Computed values

According to isotropic Eliashberg theory in r2SCAN, In₅AuBa₂ (#63) has a superconducting T_c within the isotropic approximation to Eliashberg theory of 0.2 K.